First-principles data

Crystal  Space group  System  Functional  Result
1T'''-molybdenum disulfide  -  -  hybrid DFT (HSE06)  theoretical smallest direct gap 1.00 eV
ScGa2AlO6  Pna21  -  DFT (r2SCAN)  ρ 4.89 g cm⁻³; decomposition energy (negative if stable) 26 meV/atom; cohesive energy (E<sub>coh</sub>) 5.82 eV per atom
LaPtSi3  I4mm  -  DFT (r2SCAN)  net magnetic moment μ 0.00 Bohr magnetons per atom
LaSn  Cmcm, #63  (111) slab  DFT-PBE  vacuum work function 3.47 eV
BaNiSi<sub>2</sub>  Cmcm, #63  (110) slab, no spin  DFT (r2SCAN)  surface formation energy 0.43 J/m2
RhIrGa<sub>2</sub>  Fm-3m, #225  -  DFT (r2SCAN)  volume 13.7 Å3/atom
CsIF<sub>6</sub> (cesium hexafluoroiodate(V))  R-3, #148  -  r2SCAN, averaged at 300 K  direction-averaged hole mass 18.28 m_0
silicon (dopant: boron, concentration: 10^19.35 atoms/cm³, growth temperature: 1200 °C)  -  -  VASP (PBEsol with hybrid band edges)  log10 hole carrier concentration (cm-3) 19.35; log10 dopant solubility [cm^-3] 19.95; supersaturation Δμ -0.299 eV
NbOI<sub>2</sub> (niobium oxide diiodide)  C2, #5  -  r2SCAN+rVV10  ρ 5.55 g cm⁻³; decomposition energy (negative if stable) -34 meV/atom; cohesive energy (E<sub>coh</sub>) 4.60 eV per atom
ilmenite-type lithium tantalate  R-3, #148  -  DFT (r2SCAN)  electron self-trapping energy 0.93 eV; self-trapped electron level depth 2.37 eV; depth of the self-trapped electron level on Ta 2.37 eV
zinc-doped GaSb with a dopant concentration of 10^20.56 cm⁻³, annealed at 350 °C after growth at 700 °C, an anion share of 0.6 and a hydrogen partial pressure of 10^−3 bar  -  -  Ours   (r2SCAN)  thermal ionisation energy of the acceptor 0.0106 eV; log10 dopant solubility [cm^-3] 20.77
Al2O3: the α-Al2O3(0001) surface with 1 F, 1 O and 1 H added, structure 7c530d  -  -  DFT (r2SCAN)  E − E<sub>initial</sub> -1.64 eV